DFT results

r2SCAN molecular dynamics predicts that the recoil ejection of TiO3 from the surface of initially bare TiN(100), with N replaced by O at 8.4 per nm² (collective outward surface-normal recoil of 23.21 eV on TiO$_{3}$ with its co-shared ligands, 2 Ti-N and 12 O-Ti substrate bonds, Ti 0.36 Å below the highest atom, 0.71 nm² cell, 0 K, one trajectory, ejecta = kicked atoms and ligands that came along, less those that separated) has a kinetic energy of the departing fragment along the normal (at 80.59 fs) of 2.75 eV, a kinetic energy of the departing fragment along the normal (at 104.56 fs) of 1.18 eV, a kinetic energy of the departing fragment along the normal (at 167.63 fs) of 0.49 eV, a kinetic energy of the departing fragment along the normal (at 170.15 fs) of 0.48 eV and a kinetic energy of the departing fragment along the normal (at 199.08 fs) of 0.40 eV.
r2SCAN molecular dynamics gives the recoil ejection of HfCl from the surface of initially bare amorphous HfO2, then modified (added HCl: 0.8 per nm²) (kick along the outward normal to the group HfCl as a whole, which has 5 Hf-O bonds to the surface and whose Hf lies 2.21 Å below the highest atom, 1.19 nm² cell at 0 K, one trajectory after a recoil of 25.37 eV, the departing fragment being the kicked atoms with any ligands that hung on them, less any that have broken away) (remark: may be off, as the trajectory didn't conserve energy well; a learned potential made the glass) a kinetic energy of the departing fragment along the normal (at 98.8 fs) of 7.64 eV, a kinetic energy of the departing fragment along the normal (at 118.3 fs) of 6.87 eV, a kinetic energy of the departing fragment along the normal (at 140.8 fs) of 5.24 eV, a kinetic energy of the departing fragment along the normal (at 163.3 fs) of 4.80 eV, a kinetic energy of the departing fragment along the normal (at 188.8 fs) of 4.24 eV and a kinetic energy of the departing fragment along the normal (at 214.3 fs) of 3.94 eV.
r2SCAN molecular dynamics predicts that the recoil ejection of HCl from the surface of trigonal α-quartz SiO$_{2}$ (0001), bare and siloxane-reconstructed, then loaded with HCl at 7.0 per square nanometre (kick along the outward normal to the group HCl as a whole, which has no covalent bonds to the surface and whose Cl is outermost, 1.44 nm² cell at 0 K, one trajectory after a recoil of 0.1972 eV, the departing fragment being the kicked atoms with any ligands that hung on them, less any that have broken away) (remark: may be off, as the trajectory didn't conserve energy well) has a kinetic energy of the departing fragment along the normal (at 49.3 fs) of 0.19 eV, a kinetic energy of the departing fragment along the normal (at 100.3 fs) of 0.17 eV, a kinetic energy of the departing fragment along the normal (at 157.3 fs) of 0.13 eV, a kinetic energy of the departing fragment along the normal (at 226.3 fs) of 0.08 eV, a kinetic energy of the departing fragment along the normal (at 314.8 fs) of 0.05 eV and a kinetic energy of the departing fragment along the normal (at 403.3 fs) of 0.08 eV.
r2SCAN molecular dynamics gives the recoil ejection of Cl from the surface of H-covered Si(110) (one H on each first-layer Si) after incorporating 3.2 HCl units per nm² of surface (kick along the outward normal to the Cl atom, which has 1 Cl-Si bond to the surface and is outermost, 1.25 nm² cell at 0 K, one trajectory after a recoil of 5.304 eV, the departing fragment being the kicked atoms with any ligands that hung on them, less any that have broken away) a kinetic energy of the departing fragment along the normal (at 9.88 fs) of 4.55 eV, a kinetic energy of the departing fragment along the normal (at 21.43 fs) of 3.22 eV, a kinetic energy of the departing fragment along the normal (at 34.54 fs) of 2.00 eV, a kinetic energy of the departing fragment along the normal (at 52.14 fs) of 0.89 eV, a kinetic energy of the departing fragment along the normal (at 159.94 fs) of 0.03 eV and a kinetic energy of the departing fragment along the normal (at 222.37 fs) of 0.48 eV.
r2SCAN molecular dynamics predicts that the recoil ejection of AlF from the surface of initially bare α-Al2O3(0001), then modified (O replaced by 2 F: 7.3 per nm²) (kick along the outward normal to the group AlF as a whole, which has 1 Al-O and 2 Al-F bonds to the surface and whose Al lies 0.88 Å below the highest atom, 1.37 nm² cell at 0 K, one trajectory after a recoil of 8.51 eV, the departing fragment being the kicked atoms with any ligands that hung on them, less any that have broken away) has a kinetic energy of the departing fragment along the normal (at 155.91 fs) of 0.16 eV and a kinetic energy of the departing fragment along the normal (at 251.57 fs) of 0.06 eV.